Calculations on Tl₃Ag₂Te₆ (I4/mmm, no. 139) with PBEsol yield an atomic volume of 30.4 Å^3/atom.

Calculations on RbIr₂Sb₂ (I4/mmm, no. 139) with r2SCAN+rVV10 yield an atomic volume of 25.9 Å^3/atom.

Calculations on NaV₂S₄ (C2/m, no. 12) with PBEsol yield an atomic volume of 17.9 Å^3/atom.

With r2SCAN+rVV10, we obtain for LiPbSb₂ (P4/nmm, no. 129) an atomic volume of 26.1 Å^3/atom.